Formula; Symmetry; Method; Lattice constant a [Å]; Lattice constant c [Å]; Density [g/cm³]; Mean distance to the nearest neighbour [Å]; Shortest distance from Ce to its first shell of neighbours [Å]; Longest distance from Ce to its first shell of neighbours [Å]
CeIrAl4Ga2; P4/mmm; DFT (r2SCAN); 4.221; 8.201; 6.590; 2.567; 3.212; 3.453